First-principles data

According to DFT-r2SCAN, LaMg5Ge2 [Immm] has a permittivity at 633 nm (ε1) of -2.4 and a permittivity at 633 nm (ε2) of 18.
According to DFT-r2SCAN, the 119Sn Mössbauer spectrum of Cs2SnH4F10 [P2_1/c] has an isomer shift against CaSnO3 or SnO2 (Sn) of -0.26 mm/s, a quadrupole splitting (Sn) of 0.43 mm/s, a field gradient Vzz (Sn) of -5.12 ×10²¹ V/m² and a field gradient's asymmetry (Sn) of 0.21.
According to r2SCAN+rVV10 shifted to the HSE06 gap, Rb3LaPm2S6 [C2/m] has a refractive index at long wavelengths of 2.15, an electronic permittivity of 4.61, a refractive index at 589 nm of 2.25, a birefringence at long wavelengths of 0.103, a birefringence at 589 nm of 0.129 and a Abbe number of 14.
At the DFT-r2SCAN level, Mg5Pt [Pmma] shows a resistivity times mean free path along worst axis of 14.9 ×10⁻¹⁶ Ω m².
According to DFT-r2SCAN, Sc3IrGa3Si2 [P-62m] has a field gradient Vzz (Sc) of 1.58 ×10²¹ V/m², a field gradient's asymmetry (Sc) of 0.42, a quadrupole coupling size (Sc) of 8.41 MHz, a highest NQR line (Sc) of 1.77 MHz, a field gradient Vzz (Ga) of -8.16 ×10²¹ V/m² and a field gradient's asymmetry (Ga) of 0.46.
At the r2SCAN+rVV10 level, SrZrAs2 [R3m] shows an interband ε2 (0.5 eV) of 3.7, an interband ε2 (0.75 eV) of 7.1, an interband ε2 (1 eV) of 15, an interband ε2 (1.25 eV) of 22, an interband ε2 (1.5 eV) of 20 and an interband ε2 (2 eV) of 7.6.
According to DFT-r2SCAN, BaIr [P63/mmc] (remark: metallic, and in good metals electrons carry most of the heat) has a bulk over shear modulus of 2.99, a longitudinal sound speed of 3.18 km/s, a transverse sound speed of 1.53 km/s, a mean sound speed of 1.72 km/s, a Debye temperature of 164 K and a minimum lattice thermal conductivity of 0.36 W/(m K).
According to DFT-r2SCAN, MgFeGe [P4/nmm] has an energy of formation of -0.17 eV/atom.